Simulation summary

DFT (r2SCAN) run on HfSiS (P4/nmm) finished: hafnium electric field gradient (Vzz) = -2.37 ×10²¹ V/m², Hf quadrupolar asymmetry parameter ηQ = 0.00, magnitude of the Hf quadrupole coupling constant = 193 MHz, highest-frequency Hf NQR line = 41.5 MHz, silicon electric field gradient (Vzz) = -4.52 ×10²¹ V/m², Si quadrupolar asymmetry parameter ηQ = 0.00
r2SCAN shifted to the HSE06 gap run on Na2SrPuS4 (P2/m) finished: calculated energy difference ΔE (absorption onset minus band gap) = 0.30 eV, E_onset (direct absorption, α = 10/μm) = 2.17 eV, optical absorption coefficient for vertical transitions at a wavelength of 589 nm = 7.9 per μm, photovoltaic efficiency limit of a 0.5 μm film from direct optical transitions = 21.2 %
DFT (r2SCAN) run on LiAlSe2 (Pna21) finished: VB1–VB2 splitting = 0.02 eV
r2SCAN+rVV10 run on Ba3YTe4 (P2/c) finished: Ba 5p electron count per atom (filled states) = 6.0, band center ε_5p − EF of occupied Ba states = -14.68 eV, Y 4d electron count per atom (filled states) = 2.0, Te 5s electron count per atom (filled states) = 1.8, band center ε_5s − EF of occupied Te states = -11.86 eV, Te 5p electron count per atom (filled states) = 5.2